Simulation summary

r²SCAN+rVV10 run on VSe3 (P21/m, No. 11), at 600 K finished: frequency below which heat is carried in 100 nm grains (50%) = 48 cm-1, frequency below which heat is carried in 100 nm grains (90%) = 111 cm-1
r²SCAN+rVV10 run on PtSn3S8 (R-3m, No. 166), at 600 K finished: frequency below which heat is carried in 100 nm grains (50%) = 64 cm-1, frequency below which heat is carried in 100 nm grains (90%) = 131 cm-1
r²SCAN+rVV10 run on CsSr2Cl5 (Immm), at 300 K finished: frequency below which heat is carried in 100 nm grains (50%) = 57 cm-1, frequency below which heat is carried in 100 nm grains (90%) = 154 cm-1
r²SCAN+rVV10 run on Ca6Se5 (C2/m, No. 12), at 300 K finished: frequency below which heat is carried in 100 nm grains (50%) = 78 cm-1, frequency below which heat is carried in 100 nm grains (90%) = 136 cm-1
r2SCAN run on M-ErTaO4, at 600 K finished: frequency below which heat is carried in 100 nm grains (50%) = 83 cm-1, frequency below which heat is carried in 100 nm grains (90%) = 416 cm-1
r²SCAN+rVV10 run on MgBe2Te3 (Cc, No. 9), at 600 K finished: frequency below which heat is carried in 100 nm grains (50%) = 67 cm-1, frequency below which heat is carried in 100 nm grains (90%) = 112 cm-1
r2SCAN run on SrZnOSe (P63mc, No. 186), at 300 K finished: frequency below which heat is carried in 100 nm grains (50%) = 75 cm-1, frequency below which heat is carried in 100 nm grains (90%) = 152 cm-1
r2SCAN run on Na2BeGeO4 (P21/c), at 600 K finished: frequency below which heat is carried in 100 nm grains (50%) = 72 cm-1, frequency below which heat is carried in 100 nm grains (90%) = 268 cm-1
r2SCAN run on SbOF3 (P212121), at 600 K finished: frequency below which heat is carried in 100 nm grains (50%) = 46 cm-1, frequency below which heat is carried in 100 nm grains (90%) = 459 cm-1
r²SCAN+U run on Mg14ZnMnO16 (Pmmm, No. 47), at 600 K finished: frequency below which heat is carried in 100 nm grains (50%) = 140 cm-1, frequency below which heat is carried in 100 nm grains (90%) = 412 cm-1
r2SCAN run on Al(SO4)F (C2/c), at 600 K finished: frequency below which heat is carried in 100 nm grains (50%) = 146 cm-1, frequency below which heat is carried in 100 nm grains (90%) = 469 cm-1
r2SCAN run on Zn3(AsO4)2 (P21/c, No. 14), at 300 K finished: frequency below which heat is carried in 100 nm grains (50%) = 59 cm-1, frequency below which heat is carried in 100 nm grains (90%) = 277 cm-1
r²SCAN+U run on barysilite Pb8MnSi6O21, at 300 K finished: frequency below which heat is carried in 100 nm grains (50%) = 29 cm-1, frequency below which heat is carried in 100 nm grains (90%) = 365 cm-1
r2SCAN run on Eu2BN2Br (R-3m, No. 166), at 600 K finished: frequency below which heat is carried in 100 nm grains (50%) = 59 cm-1, frequency below which heat is carried in 100 nm grains (90%) = 94 cm-1
r2SCAN run on As2O5 (P41212), at 600 K finished: frequency below which heat is carried in 100 nm grains (50%) = 96 cm-1, frequency below which heat is carried in 100 nm grains (90%) = 275 cm-1
r2SCAN run on Na3Ca2TaO6 (Fddd, No. 70), at 600 K finished: frequency below which heat is carried in 100 nm grains (50%) = 73 cm-1, frequency below which heat is carried in 100 nm grains (90%) = 254 cm-1